Formula	Symmetry	Theory	Result	measured
BaSnS3	Pnma	HSEsol	calculated smallest direct band-gap energy Eg,dir 1.92 eV; bandgap calculated with spin–orbit coupling (SOC) 1.66 eV; density ρ 4.91 g/cm³; E_compound − E_competing phases -5 meV atom⁻¹	BaSnS3 (monoclinic): density = 4.14 g/cm³ (experimental)
Gd3HgN	Pm-3m	DFT (r2SCAN)	bulk modulus 86 GPa	-
CrF3	Cmcm	r2SCAN+U	maximum spin polarization of the current over all directions 0.0 %; maximum altermagnetic spin splitting 0.00 eV; avg. altermagnetic splitting ΔE_avg 0.000 eV; altermagnetic (AM) stabilisation energy ΔE = min(E_non-AM) − min(EAM) 0.0 meV per magnetic atom	-
ScZrMn4	P-3m1	DFT (r2SCAN)	calculated bandgap 0.00 eV	-